{"formula": "Si (silicon)", "sg": "No. 227", "case": "Al_i at the 90° Shockley partial, Burgers vector 1/6⟨112⟩, line along ⟨110⟩, glide plane (111), core structure: glide set, with the single-period reconstruction, one defect per 15.4 Å of line", "xc": "r²SCAN", "dNN(Al), bulk, q = +1 [Å]": 2.48, "Löwdin partial charge of Al in the bulk for the +1 charge state [e]": 0.24}